Relaxed structures from a DFT study of interstitial H in amorphous In-Si oxide (In:Si = 14:1)

They can include metastable forms and reference structures, such as a clean host or a free molecule. Learned potentials proposed many of the starting structures, and made any amorphous part.

A periodic cell (HIn56O92Si4, charge -1), relaxed in HSE06:
153
Lattice="12.6699 0 0 0 12.6699 0 0 0 12.6699" pbc="T T T"
O 10.765 1.684 0.004
In 10.767 3.806 0.079
In 3.073 7.298 0.128
O 5.928 9.483 0.065
In 1.591 3.69 0.23
In 5.17 4.358 0.251
O 8.493 11.043 0.268
O 8.057 6.915 0.431
O 7.236 3.973 0.746
O 12.505 4.826 0.664
In 7.823 8.998 0.702
O 7.714 1.522 0.833
H 10.412 8.463 0.784
O 3.281 10.353 0.812
O 4.282 5.971 1.234
O 12.524 9.892 1.291
O 9.816 8.971 1.405
O 4.963 2.686 1.474
In 10.475 11.143 1.52
In 1.507 11.115 1.67
O 0.03 12.638 1.749
O 9.835 4.348 1.879
In 8.067 5.458 1.947
O 1.986 7.332 1.925
In 5.018 9.989 1.891
O 1.684 2.891 2.109
In 0.074 8.03 2.08
In 10.03 1.317 2.248
In 6.761 2.406 2.499
O 11.208 6.846 2.618
O 7.053 9.695 2.608
O 2.693 0.325 2.656
In 3.517 2.335 2.84
O 11.555 2.601 3.094
In 11.502 4.807 3.135
In 3.439 6.339 3.089
O 4.593 8.211 3.107
O 4.973 11.653 3.145
In 0.566 1.368 3.221
O 8.04 7.009 3.299
O 6.991 4.268 3.539
O 10.235 10.321 3.472
O 2.598 10.588 3.505
In 9.806 8.101 3.553
Si 3.482 11.966 3.639
O 8.553 1.97 3.7
O 3.625 4.367 3.789
O 0.15 9.016 3.937
In 8.201 10.874 3.983
O 5.282 1.936 4.052
O 0.573 5.546 4.172
In 6.517 8.105 4.19
In 3.391 9.095 4.727
O 0.333 12.36 4.673
O 1.854 2.087 4.796
In 8.711 3.792 4.797
O 10.17 5.198 4.838
O 7.264 12.45 4.814
In 11.842 10.685 4.917
In 5.289 3.832 5.045
In 1.762 4.134 5.068
O 2.822 7.063 5.085
O 8.183 9.118 5.064
In 0.583 7.479 5.196
O 3.507 12.461 5.186
O 10.688 8.121 5.439
O 5.327 9.41 5.377
In 5.483 0.38 5.624
O 5.763 6.53 5.584
In 8.906 0.741 5.711
O 9.821 11.572 5.676
O 1.7 9.332 6.022
O 9.842 2.508 6.083
In 1.538 0.388 6.223
O 7.051 4.303 6.194
O 3.475 4.566 6.364
In 10.315 6.392 6.593
In 9.558 9.622 6.607
O 5.098 2.236 6.67
Si 6.766 5.835 6.712
O 0.534 3.821 6.788
In 3.902 6.595 6.987
O 8.118 6.636 7.029
O 12.59 6.948 7.033
O 11.665 10.278 7.109
In 11.455 2.74 7.312
In 5.8 9.642 7.327
O 12.407 0.793 7.435
O 7.722 0.9 7.425
O 5.496 11.702 7.39
Si 2.326 9.712 7.459
O 2.446 11.316 7.525
O 3.71 8.797 7.553
In 3.33 3.065 7.736
O 7.912 10.057 7.845
O 2.506 1.223 7.906
O 10.916 4.924 7.971
O 5.725 5.831 7.971
O 10.043 8.053 8.092
In 6.472 2.352 8.262
In 0.499 5.304 8.278
In 12.04 8.516 8.478
In 11.611 11.829 8.584
O 2.714 6.179 8.689
O 1.385 9.226 8.692
In 7.377 12.027 8.727
In 3.909 12.349 8.707
O 7.715 3.784 8.916
In 8.146 8.018 8.957
O 6.123 8.431 9.008
O 1.728 3.668 9.239
O 10.702 2.643 9.286
O 4.666 3.433 9.275
O 5.637 0.793 9.398
O 9.626 12.139 9.425
In 9.613 4.408 9.576
O 0.201 6.845 9.69
In 1.199 1.663 9.77
In 6.448 5.063 9.873
In 2.227 7.828 9.94
O 11.545 10.011 9.912
O 8.321 6.15 10.008
O 4.054 10.727 10.054
O 12.222 0.401 10.184
In 3.282 4.766 10.324
O 2.94 0.625 10.457
O 7.153 11.035 10.517
In 10.071 1.249 10.622
In 5.511 9.408 10.72
O 8.713 8.736 10.926
In 9.453 10.648 10.936
O 8.053 1.213 11.14
In 4.647 1.77 11.066
O 3.886 8.091 11.103
O 10.809 5.314 11.181
O 5.044 5.585 11.181
O 6.293 3.01 11.422
O 9.002 3.465 11.602
In 9.494 6.913 11.648
O 0.718 2.243 11.742
O 1.994 5.628 11.793
In 12.634 6.369 11.758
O 1.257 8.236 11.818
In 12.517 9.799 11.797
In 3.323 11.594 11.782
O 3.465 3.334 11.929
O 1.251 11.494 12.138
Si 7.702 2.639 12.202
O 11.048 11.389 12.184
In 7.047 12.358 12.228
O 5.038 0.079 12.314
O 11.282 7.889 12.3
In 12.525 0.441 12.36
